Calculated properties

crystal; symmetry; method; result
tetragonal LaNi2Sb2; P4/nmm, #129; r2SCAN; "electron occupation of the 5d subshell per lanthanum atom 2.3; barycentre of the filled part of the La 5d band referenced to the Fermi energy -2.75 eV; electron occupation of the 4f subshell per lanthanum atom 0.2; barycentre of the filled part of the La 4f band referenced to the Fermi energy -1.72 eV; electron occupation of the 3d subshell per nickel atom 9.0; barycentre of the filled part of the Ni 3d band referenced to the Fermi energy -1.89 eV"
cubic Sc3Te3Se; I4132, #214; r2SCAN+rVV10; "electron occupation of the 3d subshell per scandium atom 1.8; barycentre of the filled part of the Sc 3d band referenced to the Fermi energy -3.15 eV; electron occupation of the 5s subshell per tellurium atom 1.8; barycentre of the filled part of the Te 5s band referenced to the Fermi energy -11.68 eV; electron occupation of the 5p subshell per tellurium atom 4.6; barycentre of the filled part of the Te 5p band referenced to the Fermi energy -3.23 eV"
NaCu2ZrCl8; P-1; r2SCAN+U+rVV10; "electron occupation of the 3d subshell per copper atom 9.6; DOS-weighted average of E − E_VBM over occupied Cu 3d states -2.56 eV; electron occupation of the 4d subshell per zirconium atom 2.4; electron occupation of the 3p subshell per chlorine atom 5.5; DOS-weighted average of E − E_VBM over occupied Cl 3p states -2.70 eV"
hexagonal LaPtGe; P-6m2, #187; r2SCAN; "electron occupation of the 4s subshell per germanium atom 1.4; barycentre of the filled part of the Ge 4s band referenced to the Fermi energy -8.64 eV; electron occupation of the 4p subshell per germanium atom 2.9; barycentre of the filled part of the Ge 4p band referenced to the Fermi energy -2.65 eV"
trigonal Rb3ICl2; P-3m1, #164; r2SCAN+rVV10; "electron occupation of the 4p subshell per rubidium atom 6.0; DOS-weighted average of E − E_VBM over occupied Rb 4p states -9.51 eV; electron occupation of the 5p subshell per iodine atom 5.7; DOS-weighted average of E − E_VBM over occupied I 5p states -0.54 eV; electron occupation of the 3p subshell per chlorine atom 5.8; DOS-weighted average of E − E_VBM over occupied Cl 3p states -1.63 eV"
CsRbEu2Sb2; P4mm; r2SCAN+rVV10; "electron occupation of the 5p subshell per cesium atom 5.9; DOS-weighted average of E − E_VBM over occupied Cs 5p states -10.27 eV; electron occupation of the 4p subshell per rubidium atom 6.0; DOS-weighted average of E − E_VBM over occupied Rb 4p states -13.01 eV; electron occupation of the 5d subshell per europium atom 1.4; electron occupation of the 4f subshell per europium atom 6.9"
triclinic MoH5C9O3F3; P1, #1; r2SCAN+rVV10; "electron occupation of the 4d subshell per molybdenum atom 5.0; DOS-weighted average of E − E_VBM over occupied Mo 4d states -2.16 eV; electron occupation of the 1s subshell per hydrogen atom 0.7; DOS-weighted average of E − E_VBM over occupied H 1s states -6.29 eV; electron occupation of the 2p subshell per carbon atom 2.5; DOS-weighted average of E − E_VBM over occupied C 2p states -5.12 eV"
tetragonal CaLaPd5Si2; P4/mmm, #123; r2SCAN; "electron occupation of the 5d subshell per lanthanum atom 2.2; barycentre of the filled part of the La 5d band referenced to the Fermi energy -3.16 eV; electron occupation of the 4f subshell per lanthanum atom 0.2; barycentre of the filled part of the La 4f band referenced to the Fermi energy -2.92 eV; electron occupation of the 4d subshell per palladium atom 9.3; barycentre of the filled part of the Pd 4d band referenced to the Fermi energy -3.48 eV"